Simulation summary

According to AM05, tetragonal BaYTe₂F (P4/mmm, No. 123) has a hole mass (harmonic mean over directions) of 0.358 m_e.
At the DD-r2SCANH level, rhombohedral NiPtTi$_2$Ge$_2$ (R3m, #160) shows a calculated band gap of 1.11 eV.